Simulation summary

Q: What does r2SCAN give for BaIn2Ge2 in Pnma, no. 62?
A: The d_NN(In–Ge) is 2.67 angstrom and the d_NN(Ba–Ge) is 3.52 angstrom.